r2SCAN predicts that Ni$_4$Ga$_3$Si in R3 has a density of 8.22 g/cm³, a decomposition energy (negative if stable) of 36 meV atom⁻¹, a cohesive energy per atom of 4.40 eV per atom and an electronic DOS g(E$_F$) of 0.24 per eV per atom.
r2SCAN predicts that ThAuAl$_2$ in Cmcm has a density of 9.64 g/cm³, a decomposition energy (negative if stable) of 143 meV atom⁻¹, a cohesive energy per atom of 4.69 eV per atom and an electronic DOS g(E$_F$) of 0.65 per eV per atom.